DFT results

Crystal	System	Method	Remark	Energy with respect to the bulk monoclinic (P21/c) phase and isolated HF and H2O molecules at 0 K [meV per cation]
unsupported (111) nanosheet comprising 8 cationic layers of orthorhombic Pca21-HfO2	polar axis c, with 4 × (O replaced by 2 F) on each face per 45 Å² cell	r²SCAN+rVV10	not checked against measurements; includes the effect of the field from its faces' net charge	-99.2